First-principles data

| Formula | Space group | System | Functional | Remark | Result |
|---|---|---|---|---|---|
| a-SiO₂ with a surface OH coverage of 4.1 per nm² | - | MoCl5 adsorbed on a full inhibitor layer of methanesulfonic acid (bound by MeSO3H + OH* → CH3SO3* + H2O; 3.4 per nm²), less one molecule per cell,, 1.45 nm² supercell | transition-state theory on r²SCAN+rVV10 | not checked against measurements; one patch of a glass that a learned potential made; the slab has a lower form; with estimated vibrations | Arrhenius desorption activation energy of the intact molecule at 400 °C 0.93 eV; log10 of the prefactor of molecular desorption in s⁻¹ at 400 °C 18.2; log10 of the rate coefficient for molecular desorption in s⁻¹ at 250 °C 9.2; log10 of the rate coefficient for molecular desorption in s⁻¹ at 400 °C 11.2; log10 of the rate coefficient for molecular desorption in s⁻¹ at 550 °C 12.5 |
| a-Al₂O₃ with a surface OH coverage of 7.2 per nm² | - | reaction Mo(NMe2)4 → Mo(NMe2)3* + NMe2* (with one of the surface's OH pulled off it and onto the Mo in the product's settled form, so that the unit has no bond to the surface; Mo(NMe2)4 = tetrakis(dimethylamido)molybdenum), 1.11 nm² supercell | r²SCAN+rVV10 | not checked against measurements; a product has no bond to the surface, and might desorb; one patch of a glass that a learned potential made; other bonds change too; the slab has a lower form | ΔE_rxn (separated reactants → adsorbed products, surface annealed) -0.67 eV |
| NH₂/NH-terminated β-Si₃N₄(0001) with 6.0 NH₂ nm⁻² and 6.0 NH nm⁻² | - | F atom (bonded to Si of the surface; accepting an H bond from N) of reacted F2 (split into FH2N (with NH2 from the slab, with no bond to the surface) and F (on Si)), adsorption density 0.67 nm⁻² | r²SCAN ΔSCF on r²SCAN+rVV10 geometries | not checked against measurements; other products may be lower | F 1s binding energy shift relative to F bonded to F in gas-phase F₂ -6.82 eV; initial-state component of the F 1s binding-energy shift with respect to F bonded to one other F in the free F₂ molecule -4.48 eV; ΔBE_final-state(F 1s) relative to F bonded to F in F₂(g) -2.34 eV |
| Si-doped polar orthorhombic (Pca2_1) ZrO₂ with Si on 6.25% of the cation sites and uncompensated vacancies on 1.56% of the O sites | - | stress-free, one Zr₃₀Si₂O₆₃ SQS, monodomain, 1 = long axis, 3 = polarization direction with fluorite as the nonpolar reference | r²SCAN+rVV10 | - | frozen-ion piezoelectric constant e33 0.55 C m⁻²; ionic contribution to the piezoelectric coefficient e33 -2.14 C m⁻²; elastic stiffness coefficient C33, clamped-ion contribution 435 GPa |
| amorphous InGaZnO4 of low density (5.24 g/cm³) | - | In atom (bonded to 5 O; 3.97 Å from the defect) at an O vacancy (charge 0; the missing O was bonded to 2 In and 2 Zn; nearest metals In at 1.5 Å, Zn at 2.3 Å, In at 2.3 Å, Zn at 3.3 Å and Ga at 3.4 Å) | r²SCAN | not checked against measurements; a learned potential made the glass; with the core hole its sign may differ | In 1s binding energy shift without final-state effects, relative to the In average in the defect-free film 0.00 eV; In 1s binding energy shift in the initial-state approximation, relative to the same atom without the defect -0.35 eV |
| HfSiO₄ | I4₁/amd, tetragonal | Alᵢ, at the chemical-potential limit giving the lowest formation energy, Δμ(Al) = -1.29 eV (elemental reference) | r²SCAN with HSE06 band edges | a lower state may be missing; the guest may have taken a host atom's site; not checked against measurements | E_f(q = -1, E_F = E_VBM) 12.38 eV; E_f(q = -3, E_F = E_VBM) 25.49 eV |
| HCl adsorbed on fluorinated monoclinic HfO2(-111), with 18.3 F per nm² | - | coverage 0.76 per nm², intact | RPA+rSE@PBEsol//r²SCAN+rVV10 | not checked against measurements; the surface is metastable, as it has a lower form; a bond of the surface opens | ΔE_ads (negative means binding) -0.36 eV |
| N₂ on hydroxylated h-La₂O₃(0001) (10.0 OH/nm²) | - | adsorbed as the whole molecule, 0.83 per square nanometre | RPBE-D3//r²SCAN+rVV10 | not checked against measurements; one of several forms of this termination; the surface is metastable, as it has a lower form | ΔE_ads (negative means binding) -0.15 eV |
| Bi-doped Ge (Fd-3m, 2.0×10²⁰ cm⁻³, 0.463 at.% substitutional Bi) | - | neutral dopants on a regular lattice, r2SCAN cell of the dopant-free crystal, SOC off, L valley used for the CBM | TASK on r²SCAN geometries | not checked against measurements | ratio of free-electron concentration to dopant concentration 1 |
| cubic diamond (C) | - | F_{C}, chemical potentials referenced to the elemental phases | r²SCAN with HSE06 band edges | not checked against measurements | formation energy for E_F in the middle of the band gap 6.73 eV; lowest-formation-energy charge state at midgap 0.00 e |
| amorphous In-Ga-Zn oxide (In:Ga:Zn = 4:2:3) | - | In atom (bonded to 6 O; to 5 O without the defect; 3.78 Å from the defect) at an O vacancy (charge +2; the missing O was bonded to 2 In and 1 Zn; nearest metals Zn at 2.0 Å, In at 2.4 Å, In at 2.6 Å, In at 3.1 Å and Zn at 3.1 Å) | LAK on r²SCAN geometries | such values missed their lab check, which had only other elements; a learned potential made the glass | C_Q (e²qQ/h) of ¹¹⁵In -185 MHz |
| amorphous In-Ga-Zn oxide (In:Ga:Zn = 1:1:2) | - | O atom (bonded to 1 Ga and 2 Zn; 3.03 Å from the defect) at interstitial H (charge +1; as a hydroxyl; nearest metals Zn at 2.4 Å, Zn at 2.6 Å, Zn at 2.9 Å, In at 2.9 Å and In at 3.4 Å) | LAK on r²SCAN geometries | such values missed their lab check; a learned potential made the glass | ¹⁷O quadrupole coupling constant (C_Q) 4.53 MHz |
| electron-induced loss of a singly charged oxygen cation from gas-phase RuO₃F₂ leaving neutral RuO₂F₂ and 2 free electrons | - | - | PBE0-D3(BJ)//ωB97X-D3(BJ) | not checked against measurements; the double hybrid and the other functionals disagree | 0 K thermochemical threshold energy 15.67 eV |
| pair of neutral F and Cd atoms in vacuum | - | lowest-lying state found, classical elastic scattering, repulsive part of the interaction, F initially at rest, vs. Cd lab kinetic energy | scalar-relativistic r²SCAN | not checked against measurements | −(1/N)(dE/dx)_n at E = 692 eV 532 eV Å²; −(1/N)(dE/dx)_n at E = 2075 eV 939 eV Å²; −(1/N)(dE/dx)_n at E = 6917 eV 1570 eV Å²; −(1/N)(dE/dx)_n at E = 20751 eV 2180 eV Å² |
| loss of one H atom from adsorbed SiHN(CH₃)₂ to the W(110) surface, leaving SiN(CH₃)₂* and H* | - | - | rev-vdW-DF2 | not checked against measurements | Δ_rE for separately adsorbed species -0.41 eV |
| wurtzite GaN | - | Hg_{Ga}, chemical potentials referenced to the elemental phases | r²SCAN with HSE06 band edges | not converged with the cell's size; not checked against measurements | formation energy for E_F in the middle of the band gap 4.95 eV; lowest-formation-energy charge state at midgap -1 e |